We ran DFT-r2SCAN on the recoil ejection of H from the surface of Si(100)-(2×1), with one H on each dimer atom, then modified (added HF: 2.5 per nm²) (kick along the outward normal to the H atom, which has 1 H-Si bond to the surface and lies 0.31 Å below the highest atom, 1.18 nm² cell at 0 K) (remark: Bader's method divides the host's own bonds unreliably) and found that its mean Bader charge of the Si bonded to it (before the kick) is 0.68 e.
We ran r²SCAN+rVV10 on a vacuum-separated ZrO2 (011) slab containing 6 cation planes and constructed from the non-centrosymmetric orthorhombic structure (space group Pca2_1) (bare slab, polar direction along c) (remark: not checked against measurements; it may have no barrier to the lower form; only metastable) and found that its vacuum level at the polarization's positive face minus that at its negative face is -1.06 eV.
We ran DFT-r2SCAN on C on As's site next to Si on Al's site in zinc-blende AlAs [F-43m] (charge 0, C3v symmetry, atom: the defect's Si, with 1 C and 3 As as neighbours) (remark: further local modes may be missing) and found that its single-atom (Einstein) wavenumber (stiffest axis, with all other atoms held) is 383 cm-1, its single-atom (Einstein) wavenumber (middle axis, with all other atoms held) is 324 cm-1 and its single-atom (Einstein) wavenumber (softest axis, with all other atoms held) is 324 cm-1.
We ran harmonic transition-state theory on RPBE//rev-vdW-DF2 on SiCl3F* → SiCl2F* + Cl* on the Ni/Si-terminated NiSi(010) surface (lattice parameters b < a < c) (remark: the reactant is unbound in this method, so this means little) and found that its log10 of the forward rate constant in s⁻¹ (200 °C) is 2.6, its log10 of the forward rate constant in s⁻¹ (300 °C) is 4.3 and its log10 of the forward rate constant in s⁻¹ (400 °C) is 5.5.
We ran HSE06 on r²SCAN geometries on an In atom (with a share of the trapped electrons; neighbours O at 2.15, 2.16, 2.21, 2.21 and 2.32 Å; nearest metal In at 2.96 Å; 2.12 Å from the defect) at an O vacancy (charge 0; the missing O was bonded to 4 In; nearest metals In at 1.8 Å, In at 2.1 Å, In at 2.2 Å, In at 2.8 Å and In at 3.5 Å) in amorphous In-Ga-Zn oxide (In:Ga:Zn = 4:1:1) (remark: such values missed their lab check, which had only other elements; a learned potential made the glass; includes a lasting rearrangement of the glass) and found that its quadrupole coupling C_Q of ¹¹⁵In is -216 MHz and its field-gradient asymmetry η is 0.27.
When Ca on Al's site at the threading screw (c-type) dislocation in AlN [P63mc] (Burgers vector [0001], line along [0001], lowest core structure found, one defect per 10.0 Å of line) is calculated with HSE06 on r²SCAN geometries (remark: not checked against measurements), the most stable charge state (at the core, Fermi level at mid-gap) is -1 e, the most stable charge state (in the bulk, Fermi level at mid-gap) is -1 e, the transition level above the bulk valence band (0/-1, at the core) is 2.03 eV, the transition level above the bulk valence band (+1/0, in the bulk) is 0.37 eV and the transition level above the bulk valence band (0/-1, in the bulk) is 0.99 eV.
When gaseous Ir(C2H4)(C2H5)(acac)I (acac: acetylacetonate) is calculated with ωB97X-D3(BJ), the dipole moment is 6.39 D.
We ran DFT-r2SCAN on an O atom (bonded to 1 Ga and 3 Zn; 2.86 Å from the defect) at an O vacancy holding one H (charge +1; as H on metal; the missing O was bonded to 2 Ga and 1 Zn; nearest metals Ga at 1.8 Å, Ga at 1.8 Å, Zn at 2.6 Å, Zn at 3.2 Å and Ga at 3.4 Å) in amorphous In-Ga-Zn oxide (In:Ga:Zn = 1:3:6) (remark: such values missed their lab check; a learned potential made the glass; the sign means little, as η is near 1) and found that its quadrupole coupling C_Q of ¹⁷O is -3.59 MHz and its field-gradient asymmetry η is 0.96.
We ran PBE0-D3(BJ)//ωB97X-D3(BJ) on the insertion reaction RhCl(CO)2 + GeH2 → Rh(GeH2Cl)(CO)2 in the gas phase (remark: the same calculation in ωB97M-V missed its lab check on transition metals' reaction enthalpies; the bond is only partly broken in the product) and found that its reaction enthalpy at 298 K is -254.4 kJ/mol.
When a Ga atom (bonded to 4 O; 3.64 Å from the defect) at an O vacancy holding one H (charge +1; as H on metal; the missing O was bonded to 3 Ga; nearest metals Ga at 1.8 Å, Ga at 1.9 Å, Ga at 2.2 Å, Ga at 3.6 Å and Ga at 3.8 Å) in amorphous oxide of In and Ga in the atomic ratio 1:5 is calculated with DFT-r2SCAN (remark: such values missed their lab check; a learned potential made the glass), the quadrupole coupling C_Q of ⁷¹Ga is -20.3 MHz and the field-gradient asymmetry η is 0.27.
When an As vacancy near the interface of Al2O3 on Ga-terminated GaAs(001) (4.7 Å into the GaAs from interface 1, the upper cation-terminated (001) face of GaAs against Al2O3, at a site bonded to 4 Ga) is calculated with DFT-r2SCAN (remark: one site in one model; the same calculation in HSE06 missed its lab check), the transition level above valence band of GaAs (+1/-1) is 0.45 eV.
When Mg on Si's site next to Si on C's site in 4H-SiC [P63mc] (4H polytype, charge -1, spin 1/2, on the quasi-cubic site of C and the quasi-cubic site of Si, about C3v symmetry) is calculated with DFT-HSE06, the net spin on all the C atoms is 0.32 electrons, the net spin on all the Mg atoms is 0.08 electrons and the net spin on all the Si atoms is 0.60 electrons.
We ran LAK on r²SCAN geometries on a Ga atom (with a share of the trapped electrons; neighbours O at 1.83, 1.83 and 2.00 Å; nearest metal Ga at 2.42 Å; 1.48 Å from the defect) at an O vacancy with one H 3.6 Å away (charge -1; as H on metal; the missing O was bonded to 2 Ga and 1 Zn; the metals nearest to the vacant site are Ga at 1.5 Å, Ga at 1.6 Å, Zn at 2.1 Å, Ga at 3.2 Å and Ga at 3.2 Å) in amorphous oxide of Ga and Zn in the atomic ratio 2:1 (remark: such values missed their lab check; a learned potential made the glass; metals trap two of the electrons; includes a lasting rearrangement of the glass) and found that its quadrupole coupling C_Q of ⁷¹Ga is 27.3 MHz and its field-gradient asymmetry η is 0.86.
When a complex of B incorporated on the Mg sublattice and Na incorporated on the Mg sublattice (B_Mg–Na_Mg) in magnesia (MgO) (charge +1, spin 1/2, about C1 symmetry, nucleus: O with 6 Mg at 2.10 to 2.17 Å, 2.68 Å from the atom with the most spin) is calculated with DFT-HSE06, the isotropic ¹⁷O hyperfine coupling a is -18.1 MHz, the axial ¹⁷O hyperfine coupling b (A∥ = a + 2b) is -22.3 MHz, the quadrupole coupling eQVzz/h of ¹⁷O is -2.53 MHz, the field-gradient asymmetry η is 0.22, the net spin on the atom (in its Voronoi cell) is 0.133 electrons and the net s spin on the atom (in its PAW sphere) is 0.003 electrons.
We ran r²SCAN ΔSCF on HSE06 geometries on a Ga atom (bonded to 4 O at 1.81 to 1.86 Å; 3.4 Å from the defect's centre; 0.2 Å into the amorphous In3GaZn2O8 from the interface) at an O vacancy with added NH (charge +6; 0.6 Å into the amorphous In3GaZn2O8 from the interface) in a stack of amorphous Al2O3 film on amorphous In3GaZn2O8 (remark: atoms' shifts narrowly missed their lab check; one small model of the interface; includes a wider rearrangement of the stack; an unsure alignment; atoms move off their sites; the passivant doesn't stay bonded at the defect) and found that its core-level Ga 2p binding-energy shift (relative to the mean line inside the amorphous In3GaZn2O8 without the defect) is 0.63 eV.
When the reaction Ni(iPr-amd)2* → Ni(iPr-amd)* + iPr-amd* on Al/Ni-terminated NiAl(110) precovered with 12.2 Al per nm² (1.64 nm² cell, iPr-amd: N,N'-diisopropylacetamidinate) is calculated with r²SCAN+rVV10//rev-vdW-DF2 (remark: the same calculation in rev-vdW-DF2 missed its lab check on clean surfaces' barriers; the surface itself rearranges; the saddle has no imaginary mode on a rigid slab), the activation barrier from the adsorbed reactant is 0.34 eV.